Computed values

formula & symmetry & case & functional & remark & result \\
\hline
hexagonal La2O3 & P-3m1 & Mn on La's site, net spin 1 μB at charge +3 and 2 μB at charge +2 & HISS & the spin is unsure; may be a broken-symmetry spin state; the host also self-traps holes; such values missed their lab check & vertical photoionisation energy for hole release from charge state +3 2.28 eV \\
β-Si3N4 & P63/m & P on Si's site, net spin 0 μB at charge +1 and 1 μB at charge 0 & HSE06 & one charge is never the lowest (negative U); such energies were too low in their lab check & vertical photoionization energy for electron emission from charge state 0 3.00 eV; vertical photoluminescence energy for hole capture at charge 0 2.76 eV \\
monoclinic hafnium oxide & - & N at an interstitial site (N$_{\mathrm{i}}$), net spin 0 μB at charge +1 and 1 μB at charge 0, in a metastable form at charge 0 & r2SCAN & such energies were too low in their lab check & vertical photoionization energy for electron emission from charge state 0 4.23 eV \\
4H-silicon carbide & #186 & native Si interstitial (Si$_{\mathrm{i}}$), net spin 0 μB at charge +4 and 1 μB at charge +3, in a metastable form at charge +3 & HSE06 & one charge is never the lowest (negative U); an unsure charge correction; such energies were too low in their lab check & vertical photoionization energy for electron emission from charge state +3 1.63 eV; vertical photoluminescence energy for hole capture at charge +3 1.51 eV \\
β-gallium oxide & #12 & N at an interstitial site (N$_{\mathrm{i}}$), net spin 0 μB at charge +3 and 1 μB at charge +2, in a metastable form at charge +3 & r2SCAN & the same atoms are lower as another defect; the host also self-traps holes; such energies were too low in their lab check & vertical photoionisation energy for hole release from charge state +3 1.89 eV \\
gallium nitride & - & As atom occupying a Ga lattice site (As$_{\mathrm{Ga}}$), net spin 0 μB at charge +2 and 1 μB at charge +1 & r2SCAN & one charge is never the lowest (negative U); such energies were too low in their lab check & vertical photoionization energy for electron emission from charge state +1 1.33 eV; vertical photoluminescence energy for hole capture at charge +1 1.03 eV \\
IGZO & #10 & vacant O site (Va$_{\mathrm{O}}$), with its cations ordered, on the O site with 3 In + 1 Zn neighbours at a mean 2.12 Å, net spin 0 μB at charge +2 and 1 μB at charge +1, in a metastable form at charge +2 & DD-r2SCAN & one charge is never the lowest (negative U); such values missed their lab check & vertical photoionization energy for electron emission from charge state +1 1.95 eV; vertical photoluminescence energy for hole capture at charge +1 2.13 eV \\
monoclinic zirconia & - & In atom occupying a Zr lattice site (In$_{\mathrm{Zr}}$), net spin 1 μB at charge 0 and 0 μB at charge -1 & DD-r2SCAN & the same atoms are lower as another defect; the host also self-traps holes; such values missed their lab check & vertical photoionisation energy for hole release from charge state 0 2.48 eV \\
bixbyite indium oxide & #206 & Fe atom occupying an In lattice site (Fe$_{\mathrm{In}}$), on the In site with 6 O neighbours at a mean 2.18 Å, net spin 3 μB at charge +2 and 4 μB at charge +1, in a metastable form at charge +1 & DD-r2SCAN & the host also self-traps holes; such values missed their lab check & vertical photoionisation energy for hole release from charge state +2 1.68 eV \\
Si2N2O & Cmc21 & vacancy of Si, net spin 0 μB at charge -2 and 1 μB at charge -3, in a metastable form at charge -2 & HSE06 & a lower electronic state was found; such energies were too low in their lab check & vertical photoionization energy for electron emission from charge state -3 4.96 eV; vertical photoluminescence energy for hole capture at charge -3 1.64 eV \\
HfZrO4 & Pc & vacancy of Zr, net spin 1 μB at charge -1 and 0 μB at charge -2 & r2SCAN & the host also self-traps holes; such energies were too low in their lab check & vertical photoionisation energy for hole release from charge state -1 2.52 eV \\
germanium & - & C-H pair (C$_{\mathrm{Ge}}$–H$_{\mathrm{i}}$), net spin 1 μB at charge 0 and 0 μB at charge -1, in a metastable form at charge -1 & DD-r2SCAN & such values missed their lab check & vertical photoionization energy for electron emission from charge state -1 0.41 eV; vertical photoluminescence energy for hole capture at charge -1 0.29 eV \\
α-alumina & #167 & Ru atom occupying an Al lattice site (Ru$_{\mathrm{Al}}$), net spin 2 μB at charge -3 and 1 μB at charge -4, in a metastable form at charge -3 & HISS & one charge is never the lowest (negative U); a lower electronic state was found; an unsure charge correction; such values missed their lab check & vertical photoionization energy for electron emission from charge state -4 3.85 eV; vertical photoluminescence energy for hole capture at charge -4 5.59 eV \\
diamond cubic Si & Fd-3m & Sn on Si's site next to interstitial H, net spin 0 μB at charge +1 and 1 μB at charge 0, in a metastable form at charge 0 & HISS & one charge is never the lowest (negative U); such values missed their lab check & vertical photoionization energy for electron emission from charge state 0 0.20 eV; vertical photoluminescence energy for hole capture at charge 0 1.22 eV; vertical photoionisation energy for hole release from charge state +1 1.38 eV \\
zinc oxide & - & Pd atom occupying a Zn lattice site (Pd$_{\mathrm{Zn}}$), net spin 2 μB at charge 0 and 1 μB at charge -1 & DD-r2SCAN & such values missed their lab check & vertical photoionization energy for electron emission from charge state -1 1.56 eV; vertical photoluminescence energy for hole capture at charge -1 1.79 eV \\
aluminum nitride & - & N-on-Al antisite defect (N$_{\mathrm{Al}}$), net spin 1 μB at charge -1 and 2 μB at charge -2 & DD-r2SCAN & such values missed their lab check & vertical photoionization energy for electron emission from charge state -2 4.33 eV; vertical photoluminescence energy for hole capture at charge -2 2.32 eV \\
gallium arsenide & - & vacant As site (Va$_{\mathrm{As}}$), net spin 1 μB at charge 0 and 0 μB at charge -1 & HISS & one charge is never the lowest (negative U); such values missed their lab check & vertical photoionization energy for electron emission from charge state -1 1.41 eV; vertical photoluminescence energy for hole capture at charge -1 0.31 eV; vertical photoionisation energy for hole release from charge state 0 1.69 eV \\
CuAu-I ordered InGaAs2 & P-4m2 & vacancy of Ga, net spin 0 μB at charge -1 and 1 μB at charge -2 & HSE06 & the spin is unsure; may be a broken-symmetry spin state; such energies were too low in their lab check & vertical photoionization energy for electron emission from charge state -2 0.40 eV; vertical photoluminescence energy for hole capture at charge -2 0.23 eV; vertical photoionisation energy for hole release from charge state -1 0.59 eV \\
alpha-quartz silica & - & Br atom occupying an O lattice site (Br$_{\mathrm{O}}$), net spin 0 μB at charge +1 and 1 μB at charge 0 & r2SCAN & such energies were too low in their lab check & vertical photoionization energy for electron emission from charge state 0 5.11 eV; vertical photoluminescence energy for hole capture at charge 0 1.49 eV \\